First-principles data

## Ba1 Ca1 Si1 (Pnma)
r2SCAN+rVV10 results
density: 3.49 g/cm³
energy above competing phases: -39 meV/atom
cohesive energy: 3.64 eV/atom

## Hf1 V2 (I4₁/amd)
r2SCAN results
density: 9.26 g/cm³
cohesive energy: 5.21 eV/atom
states at Fermi level: 1.238 per eV per atom
observed: Hf1 V2 (Laves C15, Fd-3m): density = 9.3 g/cm³

## Ga2 Mg1 O6 Ti1 (R3̄)
r2SCAN results
density: 5.14 g/cm³
energy above competing phases: 32 meV/atom
cohesive energy: 5.55 eV/atom

## Ni2 Sc2 Te5 (R3̄m)
r2SCAN+rVV10 results
density: 6.23 g/cm³
energy above competing phases: 51 meV/atom
cohesive energy: 4.26 eV/atom
states at Fermi level: 0.31 per eV per atom

## Cr1 Cu1 Fe1 Pt1 W4 (P2₁/m)
r2SCAN results
density: 15.52 g/cm³
energy above competing phases: 117 meV/atom
cohesive energy: 6.20 eV/atom
states at Fermi level: 0.53 per eV per atom

## Be3CrMo2N6 (Cm)
r2SCAN results
density: 5.84 g/cm³
energy above competing phases: 73 meV/atom
cohesive energy: 5.42 eV/atom

## Hf2 O7 W1 (P2₁/c)
r2SCAN+rVV10 results
density: 9.21 g/cm³
energy above competing phases: 23 meV/atom
cohesive energy: 7.40 eV/atom

## Al2 In1 O6 Ti1 (P6₃/m)
r2SCAN+U results
density: 4.36 g/cm³
energy above competing phases: 50 meV/atom

## FePdSb6 (Pn-3)
r2SCAN+rVV10 results
density: 7.61 g/cm³
energy above competing phases: -18 meV/atom
cohesive energy: 3.42 eV/atom
states at Fermi level: 0.00 per eV per atom

## Cr1 In2 Te6 (P2₁/c)
r2SCAN+rVV10 results
density: 6.17 g/cm³
cohesive energy: 2.99 eV/atom

## AsF (P21)
r2SCAN+rVV10 results
density: 3.88 g/cm³
energy above competing phases: 177 meV/atom
cohesive energy: 3.33 eV/atom

## Ba3 Ir1 O5 (P4/mbm)
r2SCAN results
density: 7.54 g/cm³
energy above competing phases: 24 meV/atom
cohesive energy: 5.32 eV/atom
states at Fermi level: 0.24 per eV per atom

## V3AlBi (R3m)
r2SCAN+rVV10 results
density: 6.98 g/cm³
energy above competing phases: 50 meV/atom
cohesive energy: 4.38 eV/atom
states at Fermi level: 0.17 per eV per atom

## Mn2 Mo1 (P6₃/mmc)
r2SCAN results
density: 8.42 g/cm³
energy above competing phases: 99 meV/atom
cohesive energy: 3.93 eV/atom
states at Fermi level: 0.74 per eV per atom

## Mo11 Si5 (I422), spin polarisation off
r2SCAN results
density: 8.46 g/cm³
cohesive energy: 5.54 eV/atom
states at Fermi level: 0.673 per eV per atom

## BiCu(CO3)2 (P3121)
r2SCAN+rVV10 results
density: 5.74 g/cm³
energy above competing phases: 28 meV/atom
cohesive energy: 5.21 eV/atom

## Fe1 In4 O10 Sb1 (Pm)
r2SCAN+U results
density: 6.82 g/cm³
energy above competing phases: 67 meV/atom

## Au2RuO5 (P21/c)
r2SCAN results
density: 9.97 g/cm³
energy above competing phases: 89 meV/atom
cohesive energy: 3.87 eV/atom
states at Fermi level: 0.39 per eV per atom

## VO2(M1) (P21/c)
r2SCAN+rVV10 results
density: 4.76 g/cm³
cohesive energy: 6.22 eV/atom
states at Fermi level: 0.412 per eV per atom
observed: density = 4.65 g/cm³ (monoclinic, X-ray density), cohesive energy = 5.96 eV per atom (heats of formation)

## Al7 Co2 Fe5 (C2/m)
r2SCAN results
density: 5.64 g/cm³
energy above competing phases: 65 meV/atom
cohesive energy: 4.40 eV/atom
states at Fermi level: 0.46 per eV per atom

## AcCoNi2 (R-3m)
r2SCAN results
density: 8.97 g/cm³
cohesive energy: 4.51 eV/atom
states at Fermi level: 0.634 per eV per atom

## Al1 Fe1 O6 Rh2 (P6̄m2)
r2SCAN+U results
density: 6.24 g/cm³

## As3 Mo1 Ni3 (Amm2)
r2SCAN+rVV10 results
density: 8.42 g/cm³
energy above competing phases: 56 meV/atom
cohesive energy: 4.54 eV/atom
states at Fermi level: 0.49 per eV per atom

## Cu2PSe4F (C2)
r2SCAN+rVV10 results
density: 4.40 g/cm³
energy above competing phases: 148 meV/atom
cohesive energy: 3.35 eV/atom
states at Fermi level: 0.41 per eV per atom

## K2BaSnTe4 (I-42m)
r2SCAN+rVV10 results
density: 4.77 g/cm³
energy above competing phases: 2 meV/atom
cohesive energy: 3.35 eV/atom
observed: K2BaSnTe4 (cubic): density = 4.745 g/cm³ (single crystal, calculated from X-ray cell)

## Al1 O5 Sc1 Ti1 (P1̄)
r2SCAN results
density: 3.64 g/cm³
energy above competing phases: 58 meV/atom
cohesive energy: 6.74 eV/atom

## PdCu2Sb2 (P1)
r2SCAN+rVV10 results
density: 8.67 g/cm³
energy above competing phases: 49 meV/atom
cohesive energy: 3.82 eV/atom
states at Fermi level: 0.29 per eV per atom

## Mo1 O6 Si1 Sr1 (P1̄)
r2SCAN results
density: 3.79 g/cm³
energy above competing phases: 46 meV/atom
cohesive energy: 6.05 eV/atom

## Ba1 Ga3 O5 Sb1 (P1̄)
r2SCAN results
density: 5.73 g/cm³
energy above competing phases: 79 meV/atom
cohesive energy: 4.74 eV/atom
states at Fermi level: 0.02 per eV per atom

## Ca1 N1 Ni1 (P4/mmm)
r2SCAN results
density: 4.22 g/cm³
cohesive energy: 4.57 eV/atom

## O3 Sb2 (Pnma), spin polarisation off
r2SCAN+rVV10 results
density: 5.61 g/cm³
cohesive energy: 4.26 eV/atom
observed: O3 Sb2 (phase not stated): cohesive energy = 4.0547 eV per atom (0 K); O3 Sb2 (valentinite, Pccn): density = 5.7 g/cm³

## Hg2 Po1 Te1 (Cmmm)
r2SCAN+rVV10 results
density: 7.97 g/cm³
energy above competing phases: 70 meV/atom
cohesive energy: 1.64 eV/atom
states at Fermi level: 0.01 per eV per atom